First-principles data

| Formula | Symmetry | Method | Magnetization M [Bohr magnetons per atom] |
|---|---|---|---|
| BaTaSbO6 | No. 188 | DFT (r2SCAN) | 0.00 |
| orthorhombic LaCrO3 | - | r2SCAN+U | 0.00 |
| TlPbVS4 | No. 23 | DFT (PBE) | 0.00 |
| Li4Cu3S4 | No. 156 | DFT (r2SCAN) | 0.00 |
| CsCdI3 | No. 12 | hybrid DFT (HSE06) | 0.00 |
| ZrTi3Be3Si3 | No. 38 | DFT (r2SCAN) | 0.00 |
| SrAl2Si2 | No. 129 | DFT (r2SCAN) | 0.00 |
| tetragonal BiOBr | - | DFT (r2SCAN) | 0.00 |
| CoPd2Te2 | R-3m | DFT (r2SCAN) | 0.00 |
| Na3Sr3AlP4 | P63mc | r2SCAN+rVV10 | 0.00 |
| CsNaMoO4 | Pc | r2SCANh | 0.00 |
| BaCo2Se3 | No. 63 | r2SCAN+rVV10 | 0.00 |